First-principles data

An In atom (bonded to 5 O; 3.12 Å from the defect) at interstitial H (charge -1; as a hydroxyl; nearest metals Zn at 2.5 Å, Zn at 2.5 Å, In at 2.7 Å, In at 2.9 Å and Zn at 3.0 Å) in amorphous oxide of In and Zn in the atomic ratio 1:2 was studied in DFT-r2SCAN (remark: not checked against measurements; a learned potential made the glass; it may ionize in a larger cell; metals trap two of the electrons, and in HSE06 such forms are almost never as stable as charge +1; includes a lasting rearrangement of the glass; without the cell's charged background, about 0.2 eV higher per unit of positive charge; with the core hole its sign may differ), where its initial-state In 1s core-level shift (CLS) from the mean In binding energy in the defect-free film equals -0.10 eV and its initial-state In 1s core-level shift (CLS) from the same atom's binding energy in the pristine structure equals -0.12 eV. Within r2SCAN molecular dynamics, one impact of a neutral 25 eV Xe atom on WSe2 (monolayer) (incident along the normal, aimed at a point 0.1 Å from the highest W atom, on a line that passes 1.84 Å from Se at the top and 1.87 Å from Se at the top, slab at 0 K) (remark: one trajectory, not a mean) is found to have a maximum depth d_max of Xe below the topmost host atom (negative above it) of -0.55 Å, a projectile–Se d_min over the whole run of 2.31 Å, a projectile–W d_min over the whole run of 2.38 Å, a peak recoil kinetic energy of any single Se atom in the slab of 2.59 eV and a peak recoil kinetic energy of any single W atom in the slab of 1.54 eV. Within TASK, interstitial O near the SiO2/Si(110) interface (5.7 Å into the amorphous SiO2 from interface 2, bonded to 1 H + 1 O at charge 0, bonded to 1 H + 1 Si at charge -2) (remark: one site in one model; shallow levels aren't counted; the defect moves or rebonds away from this site) is found to have a thermodynamically stable charge state with the Fermi level at the Si valence band maximum of 0.00 e and a thermodynamically stable charge state for EF at the Si CBM of -2 e. The Hf–vacancy complex (Hf_Si–V_N) in beta-silicon nitride in #176 (on the N site with 3 Si neighbours at a mean 1.73 Å, net spin 1 μB at charge 0 and 0 μB at charge -1) was studied in DFT-r2SCAN (remark: such energies were too low in their lab check), where its vertical luminescence energy for conduction-band electron capture, initial defect charge 0 equals 1.86 eV, its vertical photoionization energy for electron emission from charge state -1 equals 3.31 eV, its vertical emission energy for radiative hole capture at charge state -1 equals 1.68 eV and its vertical absorption energy for exciting a valence band electron to the defect at charge 0 equals 3.13 eV. a Si dangling bond (backed by three Si) with Al in place of the Si near the interface of SiO2 on Si0.75Ge0.25(001) strained to Si (0.8 Å into the Si0.75Ge0.25 from interface 2) was studied in HISS (remark: one site in one model; shallow levels aren't counted), where its charge state with the lowest formation energy at every Fermi level in the Si0.75Ge0.25 gap equals 0.00 e. Within ωB97M-V/SMD//B3LYP-D4, the wet-etch step in which HF and H3O⁺ in water jointly break the Ge-O bond of the SiGe cluster model Ge(SiH3)3-OH (3 further explicit waters, etchant at 1 mol/L, its parts already together, associative path) (remark: this method missed its lab check; the change with temperature is unreliable; rough, as its top isn't a saddle) is found to have a Δ‡G at 80 °C (greatest increase from the reactants or any preceding local minimum) of 37.2 kJ/mol and a lg(k/s⁻¹) per bond from Eyring theory at 80 °C and c(preassociated etchant) = 1 mol/L of 7.4. Within DFT-r2SCAN, an In atom (bonded to 6 O; 2.12 Å from the defect) at an O vacancy (charge +2; the missing O was bonded to 2 In, 1 Ga and 1 Zn; nearest metals Ga at 2.0 Å, In at 2.1 Å, Zn at 2.2 Å, In at 2.2 Å and In at 3.4 Å) in amorphous In-Ga-Zn oxide (In:Ga:Zn = 3:2:1) (remark: such values missed their lab check, which had only other elements; a learned potential made the glass) is found to have a ¹¹⁵In NMR quadrupolar coupling parameter C_Q of -186 MHz and an EFG tensor asymmetry of 0.84. Within LAK on r2SCAN geometries, an O atom (bonded to 4 In; 2.79 Å from the defect) at interstitial H (charge +1; as a hydroxyl; nearest metals In at 2.4 Å, In at 2.4 Å, In at 2.8 Å, In at 2.9 Å and In at 2.9 Å) in amorphous oxide of In and Ga in the atomic ratio 3:1 (remark: such values missed their lab check; a learned potential made the glass) is found to have a ¹⁷O QCC (C_Q) of -2.17 MHz. Within ωB97M-V/SMD//B3LYP-D4, aqueous Ga(OH)2(H2O)-NH2 (before any attack on the bond shown by the dash) is found to have a Ga(central)–N(leaving) Wiberg index of 0.44, an IAO net charge q(Ga) of the central atom of 1.38 e, an IAO atomic charge on the departing N atom of -0.79 e, a highest occupied MO energy of -10.715 eV and a lowest unoccupied molecular orbital (LUMO) energy (state may be diffuse) of 0.479 eV. Within HSE06 on r2SCAN geometries, an O atom (bonded to 3 Ga at 1.88 to 1.89 Å) in amorphous indium gallium zinc oxide with an atomic ratio of In:Ga:Zn = 2:3:1 (defect-free, quenched sample 3) (remark: such values missed their lab check; a learned potential made the glass) is found to have a ¹⁷O QCC (C_Q) of 5.77 MHz. Within ωB97M-V/SMD//B3LYP-D4, the aqueous oxidation of the Ge-H bond of Ge(GeH3)3-H (a cluster model of germanium) by peracetic acid with HF (3 further explicit waters, etchant at 1 mol/L, its parts already together, one-step oxidation) (remark: this method missed its lab check) is found to have an electronic energy of the entrance-channel complex relative to the separated-reactant asymptote of -40.6 kJ/mol and a ΔE_elec of the product complex vs. separated reactants of -400.5 kJ/mol. An O atom (bonded to 2 Ga and 1 Zn; 3.91 Å from the defect) at an O vacancy (charge +2; the missing O was bonded to 2 Ga and 1 Zn; nearest metals Ga at 1.9 Å, Ga at 2.0 Å, Zn at 2.0 Å, Zn at 3.2 Å and Ga at 3.3 Å) in amorphous oxide of Ga and Zn in the atomic ratio 2:1 was studied in HSE06 on r2SCAN geometries (remark: such values missed their lab check; a learned potential made the glass; includes a lasting rearrangement of the glass), where its ¹⁷O QCC (C_Q) equals 5.94 MHz. An O atom (bonded to 3 Ga; 2.98 Å from the defect) at an O vacancy (charge 0; the missing O was bonded to 3 Ga; nearest metals Ga at 1.4 Å, Ga at 1.7 Å, Ga at 2.3 Å, Ga at 3.0 Å and Ga at 3.6 Å) in amorphous Ga2O3 was studied in HSE06 on r2SCAN geometries (remark: such values missed their lab check; a learned potential made the glass), where its ¹⁷O QCC (C_Q) equals 4.54 MHz. Ta diffusing by the vacancy mechanism in ScAl in #221 (on Sc's site, paired with a vacancy of Sc, rich limits set by the pure elements or spontaneous vacancies, ignoring other compounds) was studied in PBEsol on r2SCAN geometries (remark: the same calculation in r2SCAN missed its lab check; diffusion in real samples may be far faster), where its Ea for diffusion, equilibrium cv, Sc-rich equals 2.91 eV and its Ea for diffusion, equilibrium cv, Al-rich equals 1.98 eV. Within PBEsol on r2SCAN geometries, one impact of a neutral 25 eV Ar atom on low-cristobalite SiO2(101) bearing 4.9 OCH3/nm² (incident along the normal, aimed at a point 0.1 Å from the highest Si atom, on a line that passes 1.24 Å from H 1.9 Å above the top and 1.33 Å from C 0.8 Å above the top, slab at 0 K, at the moment of the greatest force on the projectile) (remark: not checked against measurements; one trajectory, not a mean) is found to have a potential energy relative to the slab at rest and the projectile at infinity of 6.54 eV. Within rev-vdW-DF2, N2H4 on Ru(0001) with 1.3 chd nm⁻² preadsorbed (1.59 nm² cell, chd: 1,3-cyclohexadiene) (remark: the search may have missed a lower arrangement of the layer) is found to have a closest N(ads)–Ru(surf) contact of 2.19 Å, a d_N–H of the adsorbed species of 1.03 Å and an internal N-N bond length of the adsorbate of 1.47 Å.